Calculated properties

Formula; Symmetry; Case; Functional; Remark; Result
*C2H4 → *CH2CH + *H on CH*-precovered Ru(0001), 9.8 CH* nm⁻²; -; supercell area of 1.02 nm²; rev-vdW-DF2; this method missed its lab check on clean surfaces' barriers; "activation barrier from the adsorbed reactant 0.53 eV; reverse activation barrier from the separately adsorbed products 0.81 eV; energy of the transition state less that on the clean surface, both relative to the gas 0.60 eV"
InGaZnO4 (amorphous, low density, 5.53 g/cm³); -; O atom (bonded to 1 In, 2 Ga and 1 Zn at 1.88 to 2.16 Å), quenched structure 3, no defects; r²SCAN with semicore states; "such values missed their lab check; a learned potential made the glass"; quadrupole coupling C_Q of ¹⁷O 2.25 MHz
(111) interface between twin-related β-Ga2O3 domains; -; -; DFT-HSE06; "from thin grains and few k-points, so it can be tenths of an eV off; the two grains' band edges are offset, which narrows the gap"; "theoretical band gap 3.98 eV; highest occupied level relative to the bulk valence band maximum -0.02 eV; lowest empty level relative to the bulk conduction band minimum -0.16 eV"
*CNH → *CN + *H on t-WSi2(112) (tetragonal phase, Si-terminated); -; -; harmonic transition-state theory on r²SCAN+rVV10//rev-vdW-DF2; the same calculation in rev-vdW-DF2 missed its lab check on barriers; log10 of the backward rate constant in s⁻¹ (300 °C, per site at unit coverages) -0.2
amorphous HfO2 with 6.7 OH per nm²; -; B atom (bonded to 3 Cl, and to O of the surface) of intact adsorbed BCl3, coverage 0.84 per nm²; HSE06 ΔSCF on r²SCAN+rVV10 geometries; "its lab check passed, but had no case like this; one small patch, and a learned potential made the glass; a bond of the surface opens"; core-level B 1s binding energy (from the vacuum level of the adsorbate-free surface, calibrated to one measured line) 197.38 eV
w-Ga0.75Sc0.25N:La with La at 16.7% of cation sites; -; σ = 0, single SQS configuration, Ga28Sc12La8N48; r²SCAN+rVV10; -; "effective coordination number of Ga 3.9; mean bond length of Ga 1.975 Å; effective coordination number of La 4.1; mean bond length of La 2.353 Å; effective coordination number of Sc 4.0; mean bond length of Sc 2.106 Å"
HfF4 (100); -; reaction Hf(acac)2* + 2 F* → Hf vacancy + HfF2(acac)2(g) at a top Hf atom (originally bonded to 6 F), 1.52 nm² supercell; rev-vdW-DF2//r²SCAN+rVV10; "not checked against measurements; a state may be metastable"; desorption energy of the etch product 3.27 eV
alpha-alumina; #167; vacant aluminum site neighboring fluorine at the oxygen position, most stable configuration of each charge state; HSEsol; not checked against measurements; "relaxation volume (charge -1, Fermi level at the valence band top) 3.4 Å³; relaxation volume (charge -1, Fermi level at the conduction band bottom) -4.5 Å³"
clean TiN(100); -; "C atom (bonded to H and 2 C, and to Ti of the surface; one of 2 alike) of intact adsorbed thiophene, adsorption density 0.86 nm⁻²"; RPBE ΔSCF on r²SCAN+rVV10 geometries; its lab check passed, but had no case like this; core-level C 1s binding energy (from the Fermi level, calibrated to one measured line) 284.51 eV
amorphous SiO2 with 4.1×10¹⁴ OH/cm²; -; reaction O-H* + Si(OEt)4 → O-Si(OEt)3* + EtOH (first ligand exchange), 1.45 nm² supercell; RPBE//r²SCAN+rVV10; "r2SCAN+rVV10 missed its lab check on barriers; one patch of a glass that a learned potential made"; "activation barrier (from the adsorbed state) 1.50 eV; transition-state energy (relative to the separated reactants) 1.49 eV; reverse barrier (from the adsorbed products) 1.60 eV"
monoclinic Hf0.5Zr0.5O2, space group P21/c, with Ti substituted on 12.5% of the cation sublattice; -; epitaxially strained to the (111) plane of the polar phase at 0% biaxial strain, in its own lowest-energy orientation, single Hf14Zr14Ti4O64 SQS; DFT-PBEsol; "not checked against measurements; the monoclinic phase is strongly distorted"; "shortest edge of the pseudocubic cell 5.037 Å; middle edge of the pseudocubic cell 5.134 Å; longest edge of the pseudocubic cell 5.371 Å"
Mo/N-terminated β-Mo2N(001) with adsorbed CH3NC; -; -; RPBE//rev-vdW-DF2; the same calculation in rev-vdW-DF2 missed its lab check; formation energy (against CH4(g), NH3(g) and H2(g)) 2.63 eV
amorphous In-Ga-Zn oxide (In:Ga:Zn = 1:1:2); -; O atom (bonded to 1 In, 1 Ga and 1 Zn at 1.82 to 2.21 Å), defect-free, quenched sample 6; LAK on r²SCAN geometries; "such values missed their lab check; a learned potential made the glass"; quadrupole coupling C_Q of ¹⁷O 4.73 MHz
m-ZrO2 (space group P21/c) with substitutional La at 6.25% and Si at 3.12% of cation sites plus charge-compensating vacancies at 1.56% of O sites; -; σ = 0, single SQS configuration, Zr29La2SiO63; DFT (LDA); "not checked against measurements; the monoclinic phase is strongly distorted"; theoretical band gap (counting any defect levels) 3.72 eV
an isolated pair of neutral F and Nb atoms; -; lowest electronic state found, the interaction energy over the bare nuclei's repulsion; scalar-relativistic r²SCAN; not checked against measurements; "screening function (0.5 Å apart) 0.0710; screening function (0.6 Å apart) 0.0480; screening function (0.7 Å apart) 0.0312; screening function (0.8 Å apart) 0.0201; screening function (0.9 Å apart) 0.0131; screening function (1 Å apart) 0.00852"
dissociative attachment of an electron to an isolated Ir(NO) molecule yielding NO⁻ and atomic Ir; -; -; ωB97M-V//ωB97X-D3(BJ); "not checked against measurements; unsure, as CCSD(T) disagrees; includes a large, rough spin-orbit shift"; thermochemical threshold energy at 0 K 2.07 eV